First-principles data

Compound	Space group	Case	Method	Result
AlCuCs2I6	P4/mmm	-	DFT (PBE)	DOS near E_F (about ±0.2 eV) 0.141 states/eV per atom
β-SrSi2	I41/amd	-	MS2	DOS near E_F (about ±0.2 eV) 0.281 states/eV per atom
Zr3CN	R3c	(10-10) plane strained biaxially by -1%	DFT (PBE)	DOS near E_F (about ±0.2 eV) 0.771 states/eV per atom; elastic strain energy 3.151 meV per atom; mean in-plane normal stress in the tension-positive convention -3.416 GPa
Zr3N2	R-3c	-1.5% equibiaxial strain in (10-10), other strain components zero	DFT (PBEsol)	DOS near E_F (about ±0.2 eV) 0.404 states/eV per atom; elastic strain energy 10.85 meV per atom; mean in-plane normal stress in the tension-positive convention -8.164 GPa